Calculated properties

Formula, Case, Functional, Remark, Initial-state part of the O 1s shift (relative to O bonded to O in gaseous O3) [eV]
α-cristobalite SiO2(101) surface with 4.9 single silanol groups per nm², "O atom (in C3H9O4Si; bonded to O and C) of the adsorbed product of the step O-SiHMe(OEt)* + O3 → O-SiH(OEt)(OOOMe)* (earlier: SiHMe(OEt)2 binds at O-H and loses OEt as EtOH), adsorbed at an areal density of 0.61/nm²", r2SCAN ΔSCF on r2SCAN+rVV10 geometries, not checked against measurements; the product may have lower forms, -0.75